Computed values

DFT-PBE predicts that 4H-zinc sulphide (input structure: variant 2 in space group P63mc) has a total energy with respect to the P63mc structure (form 1) of 0.14 meV atom⁻¹.